[HSE06 on r²SCAN geometries] amorphous phase of In-Ga-Zn-O with 1:2:1 cation stoichiometry, Ga atom (bonded to 5 O; 3.12 Å from the defect) at interstitial H (charge +1; as a hydroxyl; nearest metals Ga at 2.5 Å, In at 2.7 Å, In at 3.0 Å, Zn at 3.0 Å and Ga at 3.1 Å) (remark: such values missed their lab check; a learned potential made the glass): ⁷¹Ga quadrupolar coupling constant C_Q = -11.5 MHz
[LAK on r²SCAN geometries] amorphous phase of In-Ga-Zn-O with 1:1:2 cation stoichiometry, Ga atom (bonded to 4 O; 3.87 Å from the defect) at interstitial H (charge -1; as a hydroxyl; nearest metals Ga at 2.3 Å, Zn at 2.4 Å, In at 3.0 Å, Ga at 3.1 Å and In at 3.1 Å) (remark: such values missed their lab check; a learned potential made the glass; it may ionize in a larger cell; metals trap two of the electrons, and in HSE06 such forms are almost never as stable as charge +1): ⁷¹Ga quadrupolar coupling constant C_Q = 8.8 MHz
[DFT (r2SCAN)] non-crystalline In-Ga oxide of metal composition In:Ga = 1:1, Ga atom (bonded to 5 O at 1.80 to 2.10 Å), defect-free, melt-quenched sample 5 (remark: such values missed their lab check; a learned potential made the glass): ⁷¹Ga quadrupolar coupling constant C_Q = -11.4 MHz, electric-field-gradient (EFG) asymmetry η = 0.75
[HSE06 on r²SCAN geometries] non-crystalline In-Ga oxide of metal composition In:Ga = 1:2, Ga atom (bonded to 5 O; 3.00 Å from the defect) at interstitial H (charge -1; as H on metal; nearest metals Ga at 1.8 Å, In at 2.0 Å, In at 2.1 Å, Ga at 3.0 Å and Ga at 3.6 Å) (remark: such values missed their lab check; a learned potential made the glass; usually not the lowest form at this charge): ⁷¹Ga quadrupolar coupling constant C_Q = -10.2 MHz
[LAK on r²SCAN geometries] non-crystalline Ga-Zn oxide of metal composition Ga:Zn = 5:1, Ga atom (bonded to 5 O; 3.70 Å from the defect) at an O vacancy holding one H (charge -1; as H on metal; the missing O was bonded to 2 Ga and 1 Zn; nearest metals Ga at 1.6 Å, Ga at 1.6 Å, Zn at 2.3 Å, Ga at 2.9 Å and Ga at 3.1 Å) (remark: such values missed their lab check; a learned potential made the glass; metals trap two of the electrons; the sign means little, as η is near 1): ⁷¹Ga quadrupolar coupling constant C_Q = -9.1 MHz
[HSE06 on r²SCAN geometries] amorphous Ga-Zn oxide (Ga:Zn = 2:1), Ga atom (bonded to 4 O at 1.80 to 1.88 Å), defect-free, quenched sample 3 (remark: such values missed their lab check; a learned potential made the glass): ⁷¹Ga quadrupolar coupling constant C_Q = -18.2 MHz
[HSE06 on r²SCAN geometries] low-density a-InGaZnO4 (ρ = 5.24 g/cm³), Ga atom (bonded to 4 O; 3.85 Å from the defect) at interstitial H (charge +1; as a hydroxyl; nearest metals Ga at 2.4 Å, In at 2.6 Å, Zn at 2.7 Å, Ga at 2.9 Å and Zn at 3.4 Å) (remark: such values missed their lab check; a learned potential made the glass): ⁷¹Ga quadrupolar coupling constant C_Q = 14.7 MHz
[HSE06 on r²SCAN geometries] amorphous Ga2O3 (a-Ga2O3), Ga atom (with a share of the trapped electrons; neighbours O at 1.92, 2.03, 2.10 and 2.14 Å; nearest metal Ga at 2.52 Å; 2.58 Å from the defect) at an O vacancy holding one H (charge -1; as H on metal; the missing O was bonded to 3 Ga; nearest metals Ga at 2.0 Å, Ga at 2.0 Å, Ga at 2.6 Å, Ga at 2.7 Å and Ga at 3.0 Å) (remark: such values missed their lab check; a learned potential made the glass; metals trap two of the electrons; the sign means little, as η is near 1): ⁷¹Ga quadrupolar coupling constant C_Q = 27.2 MHz, electric-field-gradient (EFG) asymmetry η = 0.90
[HSE06 on r²SCAN geometries] non-crystalline In-Ga oxide of metal composition In:Ga = 2:1, Ga atom (bonded to 5 O at 1.86 to 2.09 Å), defect-free, melt-quenched sample 6 (remark: such values missed their lab check; a learned potential made the glass; the sign means little, as η is near 1): ⁷¹Ga quadrupolar coupling constant C_Q = -10.8 MHz
[LAK on r²SCAN geometries] amorphous phase of In-Ga-Zn-O with 3:2:1 cation stoichiometry, Ga atom (bonded to 6 O; 3.65 Å from the defect) at an O vacancy holding one H (charge +1; as H on metal; the missing O was bonded to 1 In, 2 Ga and 1 Zn; nearest metals Ga at 1.9 Å, In at 2.4 Å, Zn at 2.5 Å, Ga at 2.6 Å and Ga at 3.5 Å) (remark: such values missed their lab check; a learned potential made the glass): ⁷¹Ga quadrupolar coupling constant C_Q = 15.3 MHz
[LAK on r²SCAN geometries] non-crystalline Ga-Zn oxide of metal composition Ga:Zn = 1:1, Ga atom (bonded to 4 O; 3.49 Å from the defect) at an O vacancy holding one H (charge -1; as H on metal; the missing O was bonded to 2 Ga and 1 Zn; nearest metals Ga at 1.9 Å, Zn at 2.1 Å, Ga at 2.6 Å, Zn at 3.0 Å and Zn at 3.1 Å) (remark: such values missed their lab check; a learned potential made the glass; metals trap two of the electrons): ⁷¹Ga quadrupolar coupling constant C_Q = 16.8 MHz
[DFT (r2SCAN)] non-crystalline In-Ga oxide of metal composition In:Ga = 1:5, Ga atom (with a share of the trapped electrons; neighbours O at 1.96, 2.00 and 2.15 Å; nearest metal In at 2.96 Å; 3.25 Å from the defect) at an O vacancy holding one H (charge -1; as H on metal; the missing O was bonded to 3 Ga; nearest metals Ga at 2.0 Å, Ga at 2.2 Å, Ga at 2.2 Å, Ga at 3.4 Å and In at 3.5 Å) (remark: such values missed their lab check; a learned potential made the glass; it may ionize in a larger cell; metals trap two of the electrons, and in HSE06 such forms are almost never as stable as charge +1): ⁷¹Ga quadrupolar coupling constant C_Q = -25.3 MHz, electric-field-gradient (EFG) asymmetry η = 0.81
[HSE06 on r²SCAN geometries] amorphous phase of In-Ga-Zn-O with 1:4:1 cation stoichiometry, Ga atom (bonded to 4 O at 1.82 to 1.88 Å) (the 2nd highest in coupling of 3 such), defect-free, melt-quenched sample 6 (remark: such values missed their lab check; a learned potential made the glass; the sign means little, as η is near 1): ⁷¹Ga quadrupolar coupling constant C_Q = 12.1 MHz
[HSE06 on r²SCAN geometries] amorphous In-Ga-Zn oxide (In:Ga:Zn = 2:3:1), Ga atom (bonded to 4 O at 1.80 to 1.90 Å), defect-free, quenched sample 5 (remark: such values missed their lab check; a learned potential made the glass): ⁷¹Ga quadrupolar coupling constant C_Q = -15.9 MHz
[DFT (r2SCAN)] amorphous phase of In-Ga-Zn-O with 2:1:3 cation stoichiometry, Ga atom (neighbours O at 1.81, 1.83, 1.88 and 1.98 Å; nearest metal In at 2.99 Å; 2.44 Å from the defect) at interstitial H (charge +1; as a hydroxyl; nearest metals Ga at 2.4 Å, Zn at 2.6 Å, Zn at 2.7 Å, In at 2.7 Å and Ga at 3.0 Å) (remark: such values missed their lab check; a learned potential made the glass): ⁷¹Ga quadrupolar coupling constant C_Q = 26.3 MHz, electric-field-gradient (EFG) asymmetry η = 0.50
[HSE06 on r²SCAN geometries] amorphous phase of In-Ga-Zn-O with 1:3:6 cation stoichiometry, Ga atom (neighbours O at 1.83, 1.88 and 1.94 Å; H at 1.57 Å; nearest metal Zn at 3.04 Å; 1.57 Å from the defect) at an O vacancy with one H 4.2 Å away (charge -1; as H on metal; the missing O was bonded to 1 Ga and 3 Zn; the metals nearest to the vacant site are Zn at 1.4 Å, Zn at 1.4 Å, Zn at 1.6 Å, Zn at 3.4 Å and Zn at 3.4 Å) (remark: such values missed their lab check; a learned potential made the glass; metals trap two of the electrons, and in HSE06 such forms are almost never as stable as charge +1): ⁷¹Ga quadrupolar coupling constant C_Q = 24.6 MHz, electric-field-gradient (EFG) asymmetry η = 0.62
[DFT (r2SCAN)] non-crystalline In-Ga oxide of metal composition In:Ga = 3:1, Ga atom (bonded to 5 O; 3.75 Å from the defect) at an O vacancy holding one H (charge +1; as H on metal; the missing O was bonded to 3 In and 1 Ga; nearest metals In at 2.0 Å, In at 2.1 Å, Ga at 2.1 Å, In at 2.7 Å and Ga at 3.7 Å) (remark: such values missed their lab check; a learned potential made the glass): ⁷¹Ga quadrupolar coupling constant C_Q = 8.9 MHz, electric-field-gradient (EFG) asymmetry η = 0.13